Crystal; Symmetry; Method; Result
wollastonite (calcium metasilicate); P-1; r2SCAN; "stiffness matrix element C45 -0.3 GPa; stiffness matrix element C46 2.1 GPa; stiffness matrix element C56 0.3 GPa"
Ni2Ca3Sr; C2/m; r2SCAN+rVV10; cell volume per atom 30.4 Å³/atom